Simulation summary

Compound	Symmetry	Case	Method	Remark	Ionization potential (IP) [eV]
Sr2ZnPAs	Cmc21	(100) surface, 8.4 Å film	PBEsol	-	3.18
Mg3BN3 (110)	No. 123	thickness t = 10.9 Å	PBEsol	-	3.75
PtSSe	No. 8	2D sheet, 1 layer thick	r2SCAN	doubtful	6.62
MgSbSe2Br	-	(110)-oriented film, roughly 11 angstroms thick, using the ordered phase's crystallographic axes, outermost bromine atoms replaced by iodine	mBEEF	-	6.16
Sn2PtS5Se	-	2D sheet	EV93	doubtful	5.96
ZrTiSnS6	No. 146	2D sheet, 1 layer thick	HSE06+D3(BJ)	-	7.17
CaHI	-	sheet	PBEsol	-	6.50
Sr4CaS5 (100)	No. 139	thickness t = 8.4 Å	r2SCAN+rVV10	-	4.39
HfZrSSe3	No. 8	2D sheet, 1 layer thick	rev-vdW-DF2	-	5.86
LaBS3 (100)	No. 11	thickness t = 20.1 Å	TASK	-	5.75
AlSCl	-	2D sheet	PBEsol	doubtful	7.74
wurtzite CdO	P63mc	(10-10) surface, 12.6 Å film	LDA	-	6.04
Ba2SrAl2As4	C2/m	(010) surface, 4.2 Å film	r2SCAN	-	3.47
KP	P212121	(100) surface, 15.0 Å film	MS-PBEl	-	2.29
In2Al2PSb3 (010)	No. 8	thickness t = 4.4 Å	PBEsol	-	5.14
Tl2GeF6 (11-20)	No. 164	thickness t = 11.6 Å	N12	-	7.64
HgZn2S3	R3m	(11-20) surface, 5.8 Å film	PBEsol	-	6.02
CsSrBi (101)	No. 129	thickness t = 9.6 Å	PBEsol	-	2.69
HfZr3S8	P2/m	sheet, 1 layer	PBEsol	-	6.47
ScCuOS (11-20)	No. 166	thickness t = 7.2 Å	r2SCAN	-	5.05
In4AlPAs4 (100)	No. 119	thickness t = 8.4 Å	PBEsol	-	5.03
Sc2InN3	Pmmn	(100) surface, 9.6 Å film	HSE12	-	4.57
Cs2KIrH6 (110)	No. 225	thickness t = 12.4 Å	r2SCAN	-	3.41
Sn4GeTe5	R-3m	(11-20) surface, 8.8 Å film	r2SCAN	-	4.49